Relaxed structures from a DFT study of interstitial Si near the interface of Si4O5N2 on Si(001)

They can include metastable forms and reference structures, such as a clean host or a free molecule. Learned potentials proposed many of the starting structures, and made any amorphous part.

A periodic cell (H6N22O54Si155, charge -2), relaxed in HSE06:
237
Lattice="11.5491 0 0 0 11.5491 0 -0.5436 -0.5228 28.8671" pbc="T T T"
O 10.906 7.302 0.148
O 0.39 11.349 0.331
O 3.296 11.313 0.344
Si 10.298 11.391 0.547
Si 9.294 3.829 0.578
O 5.152 6.032 0.613
Si 4.937 11.245 0.638
Si 2.205 3.584 0.703
Si 4.571 7.538 0.675
Si 5.187 3.301 0.842
Si 9.471 7.446 0.999
Si 2.276 7.583 1.052
Si 1.843 11.352 1.143
Si 9.573 1.781 1.824
O 5.579 8.083 1.829
Si 9.564 9.562 1.994
Si 5.489 1.46 2.13
Si 5.478 5.246 2.056
Si 1.806 5.531 2.071
Si 9.384 5.513 2.226
Si 1.853 1.829 2.251
Si 5.543 9.665 2.298
Si 1.823 9.425 2.402
Si 7.593 1.717 3.259
Si 11.365 1.853 3.421
Si 7.404 5.605 3.425
Si 11.403 5.553 3.442
Si 7.625 9.649 3.404
Si 3.668 5.563 3.531
Si 11.349 9.445 3.54
Si 3.715 1.718 3.641
Si 3.703 9.562 3.751
Si 7.515 3.642 4.728
Si 7.516 7.607 4.712
Si 7.604 -0.062 4.82
Si 11.368 7.488 4.827
Si 11.381 11.445 4.794
Si 3.723 3.679 4.922
Si 11.389 3.694 4.864
Si 3.721 7.513 4.888
Si 3.667 11.444 5.062
Si 9.421 7.526 6.145
Si 9.495 -0.108 6.198
Si 1.763 3.674 6.228
Si 5.673 3.664 6.212
Si 9.427 3.691 6.162
Si 1.755 7.526 6.186
Si 5.667 7.553 6.191
Si 5.688 11.428 6.223
Si 1.691 11.431 6.257
Si 5.682 5.616 7.543
Si 9.437 5.617 7.538
Si 1.741 9.466 7.529
Si 5.659 9.484 7.545
Si 9.468 9.475 7.51
Si 1.749 1.78 7.61
Si 5.662 1.767 7.595
Si 9.477 1.79 7.574
Si 1.764 5.617 7.563
Si 3.692 9.496 8.85
Si 3.711 1.763 8.908
Si 3.724 5.621 8.88
Si 11.378 5.621 8.91
Si -0.16 9.476 8.89
Si 7.57 9.481 8.916
Si -0.158 1.777 8.955
Si 7.568 1.755 8.953
Si 7.558 5.619 8.95
Si 3.713 3.688 10.247
Si -0.147 7.575 10.249
Si 3.718 7.578 10.201
Si -0.142 -0.171 10.294
Si 3.696 -0.162 10.254
Si 7.559 -0.167 10.323
Si -0.143 3.696 10.287
Si 7.558 3.677 10.286
Si 7.574 7.567 10.28
Si 5.585 -0.172 11.644
Si 1.806 3.67 11.625
Si 5.62 3.692 11.62
Si 9.482 3.655 11.623
Si 1.81 7.552 11.57
Si 5.614 7.63 11.589
Si 9.507 7.593 11.628
Si 1.805 -0.161 11.652
Si 9.501 -0.185 11.673
Si 1.818 5.626 12.911
Si 9.594 5.615 12.866
Si 5.642 5.684 12.872
Si 9.495 1.746 13.018
Si 1.765 1.758 13.041
Si 5.574 1.76 12.985
Si 1.847 9.44 12.985
Si 5.646 9.494 13.063
Si 9.433 9.473 13.08
Si 7.637 5.766 14.085
Si 7.512 1.733 14.289
Si -0.076 5.369 14.259
Si 3.747 5.655 14.267
Si -0.082 9.389 14.299
Si -0.155 1.667 14.437
Si 3.687 1.785 14.431
Si 3.719 9.415 14.46
Si 7.506 9.746 14.501
Si 7.503 3.822 15.323
Si -0.034 7.366 15.461
Si 7.575 7.647 15.513
Si 3.688 3.803 15.719
Si -0.229 11.218 15.743
Si 3.601 -0.173 15.776
Si 3.783 7.441 15.833
Si -0.127 3.457 15.974
Si 7.433 0.262 16.183
Si 9.318 4.103 16.716
Si 5.738 4.41 16.715
Si 9.56 7.318 16.718
Si 5.86 6.777 16.87
Si 1.742 6.862 16.914
Si 1.646 0.192 17.038
H 1.758 1.684 16.961
O 7.387 1.772 17.116
Si 1.813 4.348 17.084
Si 9.516 -0.1 17.233
Si 5.349 -0.162 17.327
N 9.357 5.691 17.298
Si 10.376 1.971 17.951
O 9.253 3.227 18.111
O 6.101 3.812 18.233
O 1.43 7.806 18.237
O 5.134 10.013 18.255
Si 6.633 2.289 18.413
N 9.808 7.8 18.405
N 5.268 1.226 18.456
O 6.294 6.962 18.451
O 9.425 10.399 18.513
O 2.09 3.701 18.593
Si 9.719 6.146 18.877
Si 1.778 -0.05 19.414
O 11.112 5.517 19.431
Si 9.331 9.069 19.411
Si 1.727 8.368 19.714
Si 4.316 9.891 19.666
N 3.436 -0.185 19.82
Si 7.13 7.093 19.825
O 3.334 8.611 19.755
Si 4.401 1.241 19.899
O 7.372 2.098 19.85
N 7.743 8.704 19.979
N 1.072 9.979 20.03
N 1.132 1.495 20.102
Si 10.937 1.523 20.144
Si 1.966 3.06 20.08
N 8.506 6.008 20.068
N 3.495 2.552 20.689
O 1.262 7.129 20.722
Si 0.397 5.713 20.801
O 10.237 9.148 20.813
O 7.544 -0.341 20.865
O 10.597 0.108 20.878
H 6.144 6.838 20.882
O 5.37 9.691 20.873
O 1.309 4.335 20.967
Si 7.032 1.169 21.14
Si 6.972 9.728 21.084
O 10.31 2.62 21.189
Si -0.183 10.273 21.162
N 5.364 1.149 21.381
Si 8.979 5.68 21.673
N 10.705 5.866 22.023
H 2.961 0.547 22.216
Si 3.918 1.649 22.163
O 8.535 4.218 22.204
O 7.948 1.728 22.345
Si 9.195 2.755 22.346
O 8.076 6.707 22.549
O 7.28 9.254 22.62
O 0.489 10.428 22.657
Si 7.195 7.804 23.312
O 5.609 7.407 23.377
O 3.979 2.094 23.736
H 1.284 4.812 23.686
Si 10.918 6.165 23.701
O 9.918 2.542 23.769
O 10.77 7.751 24.069
Si 0.942 10.936 24.144
H 7.046 4.401 24.334
N 0.817 5.459 24.305
O 3.204 8.093 24.337
O 2.431 0.009 24.412
O 9.622 5.55 24.472
O -0.053 0.58 24.585
Si 4.68 7.51 24.692
N 7.791 7.746 24.924
Si 3.547 1.063 24.955
Si 10.409 1.683 25.022
N 0.846 9.51 25.104
N 7.089 4.955 25.177
Si 8.357 6.097 25.316
Si 10.882 8.761 25.332
O 4.584 6.031 25.39
O 4.854 0.242 25.452
Si 2.162 8.518 25.526
O 9.753 9.908 25.461
O 9.188 0.913 25.752
N 5.34 8.618 25.831
Si 1.322 5.556 25.951
Si 7.02 8.825 26.039
N 7.239 10.547 26.048
O 11.031 2.745 26.054
O 3.018 1.965 26.19
Si 5.72 5.151 26.177
O 1.777 7.088 26.195
Si 8.869 10.983 26.306
O 2.457 4.487 26.401
O 2.924 9.38 26.65
Si 5.89 -0.093 26.667
O 10.874 7.918 26.708
N 5.082 3.687 26.812
N 8.853 6.172 26.94
Si 3.386 3.315 27.039
N -0.014 5.263 27.003
Si 4.413 9.097 27.18
O 6.431 1.292 27.31
Si -0.398 3.631 27.384
O 6.287 6.029 27.431
Si 10.444 6.521 27.413
O 7.419 8.378 27.555
Si 6.055 2.752 27.939
Si 7.617 6.801 27.95
N 5.07 10.523 27.894
O 9.187 10.92 27.895
O 4.325 7.888 28.23
O 0.706 2.879 28.273
O 9.869 3.623 28.33
O 7.424 3.405 28.491
H 1.22 7.276 28.556
N 3.183 3.023 28.755

A periodic cell (H6N22O54Si155, charge -1, net moment 1 μB), relaxed in HSE06:
237
Lattice="11.5491 0 0 0 11.5491 0 -0.5436 -0.5228 28.8671" pbc="T T T"
O 10.903 7.288 0.154
O 0.39 11.347 0.341
O 3.298 11.312 0.351
Si 9.294 3.821 0.57
O 5.153 6.03 0.615
Si 4.939 11.245 0.642
Si 10.3 11.379 0.566
Si 2.206 3.585 0.72
Si 4.573 7.537 0.679
Si 5.18 3.295 0.844
Si 9.468 7.441 1.003
Si 2.278 7.582 1.054
Si 1.845 11.351 1.149
Si 9.574 1.777 1.827
O 5.577 8.079 1.839
Si 9.567 9.553 2.006
Si 5.489 1.457 2.135
Si 5.479 5.241 2.055
Si 1.811 5.534 2.079
Si 9.391 5.504 2.222
Si 1.855 1.825 2.26
Si 5.545 9.663 2.3
Si 1.826 9.422 2.405
Si 7.595 1.714 3.26
Si 11.365 1.85 3.424
Si 7.408 5.597 3.42
Si 11.406 5.552 3.443
Si 7.626 9.644 3.407
Si 3.674 5.564 3.534
Si 11.354 9.439 3.546
Si 3.718 1.716 3.646
Si 3.706 9.561 3.752
Si 7.516 3.639 4.727
Si 7.518 7.599 4.708
Si 7.604 -0.066 4.819
Si 11.371 7.484 4.83
Si 11.382 11.441 4.795
Si 3.724 3.678 4.922
Si 11.39 3.693 4.865
Si 3.724 7.513 4.888
Si 3.669 11.442 5.063
Si 9.421 7.523 6.143
Si 9.496 -0.111 6.195
Si 1.764 3.673 6.226
Si 5.674 3.663 6.209
Si 9.427 3.689 6.16
Si 1.759 7.523 6.185
Si 5.67 7.549 6.188
Si 5.689 11.425 6.221
Si 1.693 11.428 6.256
Si 5.68 5.613 7.54
Si 9.434 5.615 7.534
Si 1.745 9.464 7.526
Si 5.661 9.48 7.54
Si 9.468 9.473 7.506
Si 1.751 1.778 7.606
Si 5.662 1.766 7.589
Si 9.477 1.788 7.569
Si 1.766 5.615 7.561
Si 3.697 9.491 8.847
Si -0.157 1.774 8.947
Si 3.714 1.759 8.901
Si 7.567 1.754 8.945
Si 3.723 5.616 8.879
Si 7.555 5.62 8.946
Si 11.377 5.622 8.902
Si -0.158 9.477 8.88
Si 7.569 9.483 8.909
Si 3.705 -0.164 10.245
Si 3.716 3.682 10.242
Si -0.148 7.577 10.237
Si 3.723 7.574 10.201
Si -0.138 -0.173 10.285
Si 7.558 -0.165 10.315
Si -0.144 3.694 10.274
Si 7.551 3.677 10.277
Si 7.563 7.571 10.27
Si 1.814 -0.168 11.637
Si 5.59 -0.172 11.641
Si 1.802 3.658 11.612
Si 5.619 3.688 11.621
Si 9.479 3.651 11.604
Si 1.807 7.558 11.559
Si 5.614 7.626 11.597
Si 9.499 7.615 11.605
Si 9.502 -0.184 11.658
Si 9.55 5.629 12.818
Si 1.851 5.622 12.886
Si 5.643 5.676 12.877
Si 1.776 1.745 13.028
Si 9.487 1.744 13.002
Si 5.575 1.758 12.985
Si 1.85 9.441 12.978
Si 5.639 9.496 13.063
Si 9.421 9.483 13.071
Si 7.635 5.757 14.095
Si -0.091 5.522 14.167
Si 7.516 1.733 14.288
Si 3.754 5.657 14.278
Si -0.089 9.423 14.276
Si -0.155 1.703 14.408
Si 3.689 1.789 14.429
Si 3.713 9.423 14.461
Si 7.498 9.742 14.499
Si 7.563 3.809 15.34
Si -0.022 7.43 15.488
Si 7.586 7.643 15.513
Si -0.034 3.695 15.692
Si 3.73 3.799 15.724
Si -0.231 11.253 15.725
Si 3.575 -0.162 15.775
Si 3.799 7.453 15.835
Si 7.4 0.257 16.173
Si 9.435 4.085 16.678
Si 5.784 4.414 16.715
Si 9.565 7.302 16.724
Si 5.874 6.782 16.872
Si 1.764 6.88 16.918
H 1.67 1.695 16.99
Si 1.621 0.2 17.053
O 7.426 1.765 17.15
Si 1.846 4.369 17.062
Si 9.471 -0.194 17.178
Si 5.319 -0.155 17.322
N 9.405 5.662 17.288
O 9.396 3.229 18.091
Si 10.166 1.782 18.159
O 6.119 3.815 18.236
O 1.427 7.809 18.24
O 5.125 10.021 18.248
N 5.246 1.237 18.442
Si 6.615 2.282 18.416
N 9.798 7.776 18.407
O 6.304 6.963 18.451
O 9.467 10.363 18.5
O 2.003 3.675 18.564
Si 9.722 6.125 18.881
Si 1.759 -0.058 19.423
O 11.115 5.508 19.438
Si 9.338 9.043 19.421
Si 1.728 8.364 19.721
Si 4.311 9.895 19.663
N 3.421 -0.183 19.807
O 7.375 2.098 19.843
Si 7.132 7.09 19.832
O 3.333 8.613 19.752
Si 4.381 1.247 19.89
N 7.746 8.704 19.981
N 1.063 9.973 20.036
N 1.099 1.493 20.114
Si 1.939 3.063 20.073
N 8.504 5.995 20.067
Si 10.926 1.485 20.288
N 3.471 2.553 20.669
O 1.262 7.127 20.725
Si 0.392 5.716 20.813
O 10.248 9.115 20.816
O 7.538 -0.333 20.857
H 6.137 6.837 20.88
O 5.37 9.701 20.863
O 10.594 0.068 20.987
O 1.304 4.335 20.965
Si 7.02 1.174 21.14
Si 6.971 9.732 21.086
Si -0.17 10.226 21.203
O 10.325 2.613 21.29
N 5.349 1.164 21.363
Si 8.974 5.686 21.684
N 10.7 5.87 22.029
H 2.946 0.551 22.201
Si 3.903 1.655 22.157
O 8.518 4.226 22.215
O 7.923 1.735 22.351
Si 9.164 2.766 22.409
O 8.067 6.727 22.533
O 7.274 9.263 22.619
O 0.53 10.363 22.675
Si 7.187 7.813 23.318
O 5.602 7.418 23.378
O 3.97 2.092 23.728
H 1.257 4.784 23.705
Si 10.917 6.171 23.712
O 9.851 2.555 23.841
O 10.778 7.756 24.077
Si 0.945 10.924 24.16
H 7.03 4.412 24.332
N 0.812 5.459 24.31
O 3.196 8.099 24.347
O 2.427 0.013 24.416
O -0.075 0.572 24.531
O 9.608 5.559 24.463
Si 4.674 7.515 24.698
N 7.787 7.749 24.925
Si 3.547 1.065 24.959
Si 10.415 1.671 25.049
N 0.843 9.515 25.137
N 7.08 4.96 25.178
Si 8.349 6.099 25.322
O 4.577 6.035 25.391
Si 10.88 8.759 25.351
O 4.856 0.248 25.451
Si 2.16 8.516 25.545
O 9.749 9.902 25.476
O 9.216 0.905 25.811
N 5.338 8.622 25.834
Si 1.317 5.552 25.958
Si 7.017 8.828 26.044
O -0.456 2.72 26.056
N 7.239 10.55 26.052
O 3.016 1.967 26.19
Si 5.712 5.155 26.181
O 1.771 7.084 26.203
Si 8.869 10.97 26.333
O 2.451 4.483 26.406
Si 5.891 -0.088 26.67
O 10.871 7.908 26.719
O 2.924 9.376 26.666
N 5.076 3.689 26.816
N 8.847 6.17 26.943
Si 3.382 3.315 27.046
N -0.022 5.252 27.005
Si 4.416 9.099 27.188
O 6.434 1.298 27.309
Si -0.395 3.617 27.387
O 6.282 6.032 27.433
Si 10.438 6.51 27.42
O 7.417 8.378 27.558
Si 6.048 2.753 27.943
N 5.071 10.528 27.898
O 9.174 10.884 27.921
Si 7.612 6.801 27.954
O 4.336 7.891 28.238
O 0.689 2.88 28.308
O 9.84 3.588 28.285
O 7.405 3.413 28.515
H 1.213 7.272 28.561
N 3.176 3.021 28.759

A periodic cell (H6N22O54Si154), relaxed in r2SCAN:
236
Lattice="11.5491 0 0 0 11.5491 0 -0.5436 -0.5228 28.8671" pbc="T T T"
O 10.898 7.272 0.177
O 0.383 11.333 0.307
O 3.291 11.305 0.333
Si 10.288 11.396 0.505
Si 9.281 3.82 0.584
O 5.138 6.001 0.604
Si 4.934 11.229 0.632
Si 2.183 3.541 0.677
Si 4.561 7.512 0.663
Si 5.185 3.261 0.842
Si 9.453 7.428 1.016
Si 2.261 7.566 1.023
Si 1.833 11.332 1.127
Si 9.549 1.765 1.82
O 5.549 8.051 1.844
Si 5.462 5.215 2.049
Si 1.78 5.508 2.036
Si 9.541 9.56 1.968
Si 5.476 1.431 2.144
Si 1.826 1.804 2.245
Si 9.363 5.496 2.239
Si 5.525 9.642 2.292
Si 1.806 9.403 2.384
Si 7.574 1.699 3.272
Si 11.341 1.834 3.42
Si 11.39 5.539 3.435
Si 7.379 5.586 3.429
Si 7.606 9.634 3.397
Si 3.639 5.54 3.514
Si 11.328 9.435 3.52
Si 3.689 1.701 3.638
Si 3.679 9.546 3.743
Si 7.487 3.629 4.741
Si 7.49 7.592 4.712
Si 7.577 -0.086 4.828
Si 11.346 7.479 4.818
Si 11.357 11.425 4.793
Si 3.692 3.664 4.919
Si 11.366 3.681 4.861
Si 3.691 7.494 4.878
Si 3.637 11.426 5.058
Si 9.399 7.514 6.143
Si 1.735 3.659 6.231
Si 5.635 3.656 6.221
Si 9.406 3.68 6.168
Si 1.729 7.513 6.188
Si 5.633 7.54 6.189
Si 5.652 11.41 6.229
Si 9.472 11.422 6.202
Si 1.665 11.411 6.261
Si 9.41 5.609 7.544
Si 1.716 9.45 7.542
Si 9.445 9.457 7.519
Si 1.72 1.763 7.612
Si 5.623 1.754 7.6
Si 9.451 1.775 7.578
Si 1.732 5.602 7.569
Si 5.638 5.612 7.556
Si 5.618 9.464 7.555
Si 3.674 1.745 8.92
Si 3.679 5.614 8.908
Si 11.349 5.609 8.924
Si 3.658 9.475 8.882
Si 7.536 9.475 8.915
Si 11.366 9.463 8.906
Si 7.535 1.746 8.95
Si 11.366 1.758 8.961
Si 7.525 5.615 8.952
Si -0.164 -0.183 10.312
Si 3.663 -0.175 10.276
Si 7.526 -0.173 10.323
Si -0.173 3.676 10.294
Si 3.681 3.67 10.262
Si 7.519 3.671 10.284
Si -0.167 7.563 10.27
Si 3.654 7.564 10.258
Si 7.529 7.566 10.282
Si 9.441 3.625 11.618
Si 1.771 3.654 11.64
Si 5.592 3.659 11.636
Si 5.577 7.599 11.61
Si 9.47 7.606 11.617
Si 1.778 -0.176 11.685
Si 5.561 -0.173 11.657
Si 9.466 -0.179 11.675
Si 1.745 7.578 11.669
Si 9.517 5.611 12.819
Si 5.589 5.643 12.892
Si 5.567 1.743 13.029
Si 9.442 1.736 13.045
Si 1.821 5.597 12.953
Si 1.761 1.75 13.057
Si 1.758 9.483 13.111
Si 5.541 9.476 13.053
Si 9.427 9.478 13.076
Si 7.6 5.693 14.088
Si -0.16 5.564 14.216
Si 3.741 5.638 14.344
Si 7.489 1.594 14.381
Si -0.177 1.706 14.419
Si 7.455 9.549 14.406
Si 3.676 1.771 14.46
Si 3.681 9.436 14.534
Si -0.203 9.563 14.455
Si 7.532 3.714 15.334
Si -0.072 7.478 15.532
Si 7.532 7.53 15.555
Si 0.04 3.674 15.72
Si 3.595 -0.142 15.848
Si 3.762 3.762 15.783
Si 11.142 -0.097 15.938
Si 3.78 7.448 15.893
Si 7.477 -0.213 15.98
Si 9.485 4.196 16.445
Si 5.84 4.335 16.795
Si 9.519 7.303 16.753
Si 5.835 6.718 16.952
Si 1.723 6.918 16.955
Si 1.609 0.209 17.062
H 1.71 1.706 17.076
Si 1.881 4.418 17.097
Si 5.437 -0.17 17.306
N 9.409 5.609 17.349
Si 9.301 0.309 17.612
O 8.16 1.651 17.703
O 6.401 3.698 18.225
O 5.219 9.999 18.233
O 1.355 7.835 18.27
N 9.717 7.832 18.406
N 5.521 1.184 18.477
O 6.301 6.926 18.508
O 10.361 1.201 18.605
Si 6.922 2.198 18.583
O 2.006 3.722 18.577
O 9.19 10.504 18.587
Si 9.734 6.18 18.925
Si 1.779 -0.036 19.4
O 11.147 5.575 19.438
Si 9.25 9.124 19.431
Si 4.342 9.907 19.619
N 3.475 -0.142 19.702
Si 1.734 8.393 19.741
O 3.344 8.634 19.671
Si 4.479 1.257 19.861
Si 7.125 7.071 19.898
N 1.058 1.523 20.036
N 7.702 8.692 20.045
Si 10.882 1.392 20.117
O 7.396 2.194 20.122
Si 1.931 3.056 20.067
N 8.519 5.989 20.09
N 1.094 10.005 20.07
N 3.489 2.539 20.612
Si 0.42 5.731 20.836
O 1.298 7.145 20.752
O 10.242 9.138 20.776
H 6.13 6.78 20.932
O 5.335 9.714 20.879
O 7.525 -0.338 20.955
O 10.596 0.083 21.02
O 10.143 2.573 20.962
O 1.306 4.329 20.97
Si 6.932 9.726 21.15
Si -0.173 10.237 21.216
Si 7.014 1.157 21.321
N 5.329 1.131 21.41
Si 8.997 5.659 21.71
N 10.721 5.854 22.041
H 2.84 0.579 22.142
Si 3.853 1.636 22.131
O 8.559 4.185 22.211
Si 9.212 2.712 22.303
O 7.956 1.693 22.519
O 8.081 6.702 22.544
O 7.235 9.237 22.672
O 0.506 10.341 22.699
Si 7.189 7.77 23.348
O 5.609 7.351 23.392
O 10.124 2.497 23.613
O 3.926 2.061 23.705
Si 10.93 6.136 23.734
H 1.203 4.676 23.76
O 10.782 7.721 24.09
Si 0.975 10.883 24.18
N 0.832 5.432 24.321
O 2.482 -0.072 24.396
H 7.045 4.351 24.356
O 3.201 8.068 24.352
O 9.616 5.51 24.47
O 0.016 0.556 24.617
Si 4.675 7.477 24.709
Si 3.553 1.027 24.95
N 7.808 7.711 24.943
Si 10.452 1.669 24.958
N 0.852 9.477 25.149
N 7.081 4.924 25.189
Si 8.36 6.053 25.341
O 4.889 0.25 25.438
O 4.564 6.001 25.411
Si 10.882 8.738 25.357
O 9.763 9.897 25.436
O 9.179 0.908 25.613
Si 2.169 8.487 25.555
N 5.354 8.594 25.83
O 10.984 2.76 26.013
Si 1.326 5.527 25.976
Si 7.036 8.806 26.049
N 7.249 10.529 26.034
O 3.003 1.922 26.18
Si 5.707 5.12 26.189
O 1.778 7.059 26.221
Si 8.876 10.998 26.248
O 2.453 4.447 26.411
Si 5.911 -0.103 26.665
O 10.851 7.9 26.736
O 2.936 9.359 26.669
N 5.075 3.647 26.813
Si 3.38 3.268 27.039
N -0.014 5.239 27.025
N 8.85 6.128 26.964
Si 4.432 9.08 27.182
O 6.472 1.274 27.316
Si -0.409 3.6 27.374
O 6.274 6.009 27.437
Si 10.439 6.493 27.44
O 7.431 8.359 27.568
O 9.21 10.991 27.841
Si 6.063 2.728 27.941
N 5.082 10.515 27.891
Si 7.606 6.774 27.965
O 0.712 2.817 28.223
O 4.356 7.866 28.23
O 9.88 3.584 28.352
O 7.42 3.421 28.485
H 1.199 7.283 28.534
N 3.177 2.973 28.756
